Simulation summary

[r²SCAN+D3(BJ)-ATM] Ba5La3S8 (R-3m), chlorine-for-sulfur substitution (Cl_S) (next to 4 Ba and 2 La), substituted fraction x = 1/16: substitution energy = 0.74 eV
[r²SCAN] Zr2IrP (P-1), Ti substituting for Zr (next to 3 Ir and 4 P), 1 in 16: a-axis length = 3.809 Å, b lattice parameter = 5.303 Å, length of lattice vector c = 7.572 Å, doped-site bond distance d_avg, averaged over the 7 nearest neighbours = 2.754 Å, relative change in volume per atom = -0.847 %
[PBEsol+D3(BJ)] Te2As2Se (R-3m): K0 = 63 GPa
[GGA-PBEsol] CaLa4Te5 (100) (I4/mmm), slab thickness = 9.0 Å: density of states within about 0.2 eV of the Fermi energy = 0.713 states/eV per atom
[GGA-PBEsol] Nb4ZnSnC2 (P-6m2): computed band gap Eg = 0.00 eV
[r²SCAN] MnCr2Se4 (P-1), neutral interstitial selenium (Se_i), supercell size: 28 atoms, reference: pure elements (remark: doubtful: it includes the strain energy of another functional's geometry): formation enthalpy = 4.43 eV
[r²SCAN] Ta13Mo3 (Amm2), neutral He interstitial, 32-atom cell, Ta-rich: formation enthalpy = 3.50 eV
[r²SCAN] WPtCu (100) (P4/nmm), slab thickness = 5.5 Å: WF = 4.67 eV
[r²SCAN] PdPtNi3 (Pm): net magnetic moment μ = 0.63 μB per atom
[r²SCAN] Fe3PtNi2, (110)-oriented film, ca. 7 Å thick, in the ordered crystal's own setting, outermost Fe sites occupied by W: net magnetic moment μ = 0.50 μB per atom
[WC] BaZrO3 (I4/mcm), carbon-for-oxygen substitution (C_O) (6-fold site), doped with 16.7% carbon: net μ_spin per cell = 1.999 μ_B, largest on-site spin moment = 1.206 μ_B
[GGA-PBEsol] shcherbinaite (V2O5), (100) surface plane, slab thickness = 3.5 Å: electron affinity = 5.21 eV [lab value: V2O5 (Pmmn): electron affinity = 6.46 eV]
[BEEF-vdW] Ca3Zn3Cd (Imm2): cell volume per atom = 26.7 Å^3/atom
[HSEsol] Zr4AuGe (101) (P4/mcc), slab thickness = 4.2 Å: computed band gap Eg = 0.00 eV
[HSE] Mg12S10TeSe (C2): D_calc = 2.384 g/cm³, mean distance to the closest neighbouring atom = 2.471 Å, a-axis length = 11.53 Å, b lattice parameter = 11.52 Å, length of lattice vector c = 9.063 Å, conventional unit-cell parameter β = 108.5 °
[r²SCAN] half-Heusler TaCoSn, titanium-for-tantalum substitution (Ti_Ta), substituted fraction x = 1/8 (remark: doubtful): net μ_spin per cell = 0.409 μ_B, largest on-site spin moment = 0.088 μ_B